First-principles data

| Compound | System | Theory | Remark | E_vac − E_VBM [eV] |
|---|---|---|---|---|
| MoW2S3Se3 | 2D form | DFT (LDA) | doubtful | 5.60 |